Q: What does r²SCAN+U shifted to the HSE06 gap give for Li3NiFe3O8 (R-3m)?
A: The long-wavelength limit of the optical refractive index n∞ is 2.23, the optical permittivity ε_opt is 4.96, the refractive index at 589 nm is 2.37, the long-wavelength refractive-index anisotropy is 0.244, the double refraction for 589 nm light is 0.300 and the direct absorption onset at α = 1 μm⁻¹ is 2.88 eV.

Q: What does r²SCAN shifted to the HSE06 gap give for FeRh2Se4 (C2/m)?
A: The long-wavelength limit of the optical refractive index n∞ is 4.73, the optical permittivity ε_opt is 22.4, the refractive index at 589 nm is 4.16, the long-wavelength refractive-index anisotropy is 0.375, the double refraction for 589 nm light is 0.917 and the direct absorption onset at α = 1 μm⁻¹ is 1.06 eV.

Task: estimate the r²SCAN+rVV10 shifted to the HSE06 gap result for Sr8AsP3Br4 (R-3m).
Answer: long-wavelength limit of the optical refractive index n∞ 2.27, optical permittivity ε_opt 5.16, refractive index at 589 nm 2.56, long-wavelength refractive-index anisotropy 0.020, double refraction for 589 nm light 0.118 and direct absorption onset at α = 1 μm⁻¹ 2.30 eV

Q: What does r²SCAN shifted to the HSE06 gap give for cubic perovskite CsHgF3 (Pm-3m)?
A: The long-wavelength limit of the optical refractive index n∞ is 1.67, the optical permittivity ε_opt is 2.78, the refractive index at 589 nm is 1.69, the direct absorption onset at α = 1 μm⁻¹ is 4.86 eV, the calculated absorption threshold measured from the band-gap energy is 2.43 eV and the direct absorption onset at α = 10 μm⁻¹ is 5.35 eV.